First-principles data

According to BLYP, Sr2ZrSnO6 (P4mm, tetragonal) (remark: doubtful) has an energy relative to the Amm2 structure of -0.26 meV/atom.